Si at the Σ19(331)[1$\bar{1}$0] STGB in fcc Al, lowest-energy interstitial site, one solute atom per 0.87 nm² by r2SCAN (remark: this method missed its lab check) → solute binding energy relative to a substitutional site in bulk Al, negative if bound -0.19 eV